Computed values

Within r2SCAN+rVV10, a neutral F monovacancy (V_F) in cubic Cs₂KMoF₆ in Fm3̄m, No. 225 (pure-element reservoirs, 30-atom supercell) (remark: doubtful: it includes the strain energy of another functional's geometry) is found to have a formation enthalpy of 5.89 eV.
orthorhombic SrAu₂Al in Cmcm, No. 63 was studied in PBEsol, where its atomic volume equals 23.1 Å³ per atom.
The neutral F self-interstitial (Fᵢ) in monoclinic AgRhF₄ in P2₁/c, No. 14 (24-atom host supercell) was studied in PBEsol, where its theoretical widest gap in the density of states around E_F equals 0.498 eV and its theoretical HOMO-LUMO energy gap ΔE_HL equals 0.000 eV.
A neutral As monovacancy (V_As) (next to 4 Ga) in monoclinic InGa₃N₂As₂ in Pm, No. 6 (pure-element reservoirs, 32-atom supercell) was studied in r2SCAN+SOC (remark: doubtful: it includes the strain energy of another functional's geometry), where its formation enthalpy equals 1.25 eV.
monoclinic TaNbO₅ in Cm, No. 8 was studied in r2SCAN (remark: doubtful: it relaxed to a cell whose proportions differ from the given one's by over 8%), where its orientationally averaged effective hole mass (harmonic average) equals 1.248 m_e, its Hill-averaged shear modulus G_H equals 24.34 GPa, its VRH-averaged elastic modulus E equals 64.80 GPa, its mixing enthalpy with respect to C2/m Nb₂O₅ and C2/m Ta₂O₅ equals 1.989 meV per atom, its Poisson's ratio (Hill) equals 0.331 and its longitudinal sound velocity v_l (polycrystalline) equals 4.458 km/s.
The (112̄0) facet of rhombohedral InAl₄P₃Sb₂ in R3m, No. 160 (slab thickness = 6.2 Å) was studied in PBEsol, where its ionisation energy equals 5.18 eV.
Within WC, Ta2NbGa2 in P4/mbm (remark: doubtful: it includes the strain energy of another functional's geometry) is found to have a heat of formation of -0.30 eV/atom.
The (001) surface of CoNi2Al2 in I4/mmm (14.4 Å film) was studied in LDA (remark: doubtful: it includes the strain energy of another functional's geometry), where its surface energy σ equals 2.72 J m-2.